According to hybrid DFT (HSE06), a v_N-Mg_Si pair in beta-silicon nitride (P6_3/m, hexagonal) (charge -2, spin 1/2, on the N site with 3 Si at a mean 1.73 Å, about Cs symmetry, nucleus: N with 3 Si at 1.72 to 1.77 Å, 3.59 Å from the atom with the most spin, mean of 2 alike) has an isotropic hyperfine parameter A_iso of ¹⁴N of 10.1 MHz, a ¹⁴N anisotropic hyperfine constant b (A∥ = a + 2b) of 0.86 MHz, a quadrupolar coupling constant C_Q for nitrogen-14 of -2.30 MHz, an EFG asymmetry parameter η of 0.08, an atomic spin population (Voronoi partitioning) of 0.017 electrons and a spin-up minus spin-down s occupation in the atom's PAW sphere of 0.003 electrons.